First-principles data

At the r2SCAN+rVV10 level, GaN(0001), with three F for every four top Ga atoms, after adsorbing 1.0 HF per nm² (1.05 nm² cell) (remark: from a provisional projection; the polar slab has an unscreened field) shows a mean H-F ICOHP (added H bonded to 1 F) of -6.64 eV and a mean H-F bond order ICOBI (added H bonded to 1 F) of 0.46.